DFT results

With PBEsol (partly with r2SCAN force constants) + T-matrix and Boltzmann transport, we obtain for a Hf(Si) center in diamond cubic Si (Fd-3m) (neutral, Hf relaxed off-center) (remark: the same calculation in r2SCAN missed its lab check; from a small supercell, whose images affect the defect strongly) a phonon thermal conductivity at room temperature and a defect density of 1 × 10¹⁷ cm⁻³ of 129 W m⁻¹ K⁻¹, a 300 K lattice thermal conductivity at a defect density of 1E18 cm-3 of 117 W m⁻¹ K⁻¹, a lattice heat conductivity for 1 × 10¹⁹ defects per cubic centimeter at room temperature of 84.3 W m⁻¹ K⁻¹ and a phononic thermal conductivity at room temperature with 1 × 10²⁰ defects per cubic centimeter of 38.0 W m⁻¹ K⁻¹. With DFT (r2SCAN), we obtain for an In atom (bonded to 4 O; 3.07 Å from the defect) at interstitial H (charge +1; as a hydroxyl; nearest metals Ga at 2.5 Å, Ga at 2.6 Å, Zn at 2.6 Å, In at 2.7 Å and Ga at 2.9 Å) in amorphous InGaZnO4 with a low mass density of 5.24 g cm⁻³ (remark: such values missed their lab check, which had only other elements; a learned potential made the glass) a ¹¹⁵In quadrupolar coupling constant C_Q of 285 MHz and a η (EFG) of 0.42. Calculations on In on C's site in 4H-SiC (P63mc) (4H polytype, hexagonal (h) C site, charge +2, 3 unpaired electrons, no free-carrier scattering, 1e20 defects/cm³) with r2SCAN + T-matrix and Boltzmann transport (remark: this method missed its lab check on dopants that give free carriers; the defect's scattering is probably a little low; leaves out scattering by the defect's spin or reorientation) yield a phonon thermal conductivity normal to the c-axis at room temperature of 149 W m⁻¹ K⁻¹ and a lattice thermal conductivity along the c axis at room temperature of 133 W m⁻¹ K⁻¹. Calculations on Ru diffusion via vacancies in C2SiTi3 (P63/mmc) (substitutional on the Si site, paired with V_Si) with optB86b-vdW on r2SCAN geometries (remark: not checked against measurements) yield an impurity–vacancy binding energy (positive if attractive) of 0.03 eV. With harmonic transition-state theory on RPBE//rev-vdW-DF2, we obtain for the formation of SiH3SiH2SiH2* and HCl* from Si3H8* and Cl* on Si-terminated MoSi2(10-11) (hexagonal phase) (remark: a bond is so stretched that an adsorbate may be little more than its pieces; a lower path, on which other bonds change too, may exist) a log10 k_b (s⁻¹ per site, unit coverages) at 300 °C of 1.5. Calculations on a Ga atom (bonded to 4 O at 1.83 to 1.92 Å) in amorphous phase of In-Ga-Zn-O with 2:2:1 cation stoichiometry (quenched, defect-free, sample ID 7) with DFT (r2SCAN) (remark: such values missed their lab check; a learned potential made the glass) yield a C_Q(⁷¹Ga) of 25.6 MHz and a η (EFG) of 0.53. Calculations on La on Hf's site next to interstitial H in monoclinic HfO2 (P21/c) (charge -1, spin 1/2, about C1 symmetry) with DD-PBE0 on HSE06 geometries (remark: this charge is never the stable one) yield a spin population summed over all H atoms of 0.01 electrons, a spin population summed over all Hf atoms of 0.64 electrons, a spin population summed over all La atoms of 0.00 electrons and a spin population summed over all O atoms of 0.35 electrons. With r2SCAN-D4//ωB97X-D3(BJ), we obtain for electron-impact cracking of OsOCl3 gas to OsCl3⁺ + O + 2e⁻ (remark: not checked against measurements) a thermodynamic threshold energy at 0 K of 14.00 eV.